crystal	symmetry	case	functional	remark	result	lab value
C14H18Br2At2N2	P-1	at 3 GPa	DFT (PBEsol)	doubtful	hole mass (harmonic mean over directions) 1.337 m_e	-
Hf3ZrO8	P-4m2	-1% biaxial strain in the (001) plane	vdW-DF-C09	doubtful	hole mass (harmonic mean over directions) 1.169 m_e	-
YSb2O4Cl	P4/mmm	-	DFT (PBEsol)	-	hole mass (harmonic mean over directions) 0.720 m_e; shear modulus (Hill average) 47.02 GPa; Young's modulus (Hill average) 119.4 GPa; elastic constant C11 196.3 GPa; elastic constant C12 107.2 GPa	-
OsAsSe	P2₁/c	-	DFT (PBEsol)	-	hole mass (harmonic mean over directions) 1.150 m_e	-
Y₂O₂Te	I4/mmm	-	DFT (r2SCAN)	-	hole mass (harmonic mean over directions) 0.439 m_e	-
Ga₄Al₃NAs₆	R3m	-	TASK	-	hole mass (harmonic mean over directions) 0.235 m_e	-
CsPdO6I	P312	-	DFT (r2SCAN)	doubtful	hole mass (harmonic mean over directions) 3.952 m_e	-
CdI2-type SiS₂	-	under an applied pressure of 8 GPa	r²SCAN+D3(BJ)	-	hole mass (harmonic mean over directions) 0.480 m_e	-
Ag2Bi2O2SSe	P4mm	-	r²SCAN+D3(BJ)	-	hole mass (harmonic mean over directions) 0.466 m_e	-
Mg2Zr3O8	C2/m	-	DFT (r2SCAN)	doubtful	hole mass (harmonic mean over directions) 1.820 m_e	-
ordered Cd₀.₅Hg₀.₂₅Zn₀.₂₅S	R3m	-	DFT (PBEsol)	-	hole mass (harmonic mean over directions) 0.220 m_e	-
Zn₃Al₂S₅Se	R3	-	TASK	-	hole mass (harmonic mean over directions) 1.343 m_e; median energy of the optical transitions 8.104 eV	-
ordered Zr₀.₇₅Ti₀.₂₅O₂	P4̄3m	-1.2% (001) biaxial strain	DFT (r2SCAN)	doubtful	hole mass (harmonic mean over directions) 2.524 m_e	-
t-Se	-	-	r²SCAN+D3(BJ)	doubtful: it relaxed to a cell whose proportions differ from the given one's by over 8%	hole mass (harmonic mean over directions) 0.392 m_e; median energy of the optical transitions 3.395 eV	hole mass 1.4 m_e (trigonal, density-of-states)
COTe	R3m	[112̄0] axis strained uniaxially by -1%	HSE06+D3	doubtful	hole mass (harmonic mean over directions) 1.700 m_e	-
Cd₃SbBr₃	Pm	-	DFT (PBEsol)	-	hole mass (harmonic mean over directions) 0.184 m_e	-